DFT results

AgAlTe2 (110) [I-42d] deposited on In6S7 (001) [P21/m]
functional: r2SCAN+rVV10
interface separation energy: 0.36 J/m^2
shortest film–substrate distance: 2.27 Å
interface dipole barrier: 0.04 eV

Ru (0001) in contact with C-terminated tungsten carbide-type MoC (0001)
functional: r2SCAN+rVV10
work of interfacial separation per unit area: 6.78 J/m^2
work of adhesion (capped at twice the metal surface energy): 6.48 J/m^2
equilibrium contact angle: 0 degrees
interfacial distance: 1.37 Å

InTe (111) [Fm-3m] deposited on InS (100) [Pnnm]
functional: r2SCAN+rVV10
remark: this method failed a lab check: work of separation
interface separation energy: 0.48 J/m^2

CaMg2N2 (0001) [P-3m1] deposited on InGaSb2 (112) [P-4m2] [zincblende (110)]
functional: r2SCAN+rVV10
interface separation energy: 0.52 J/m^2
shortest film–substrate distance: 2.19 Å
interface dipole barrier: -0.94 eV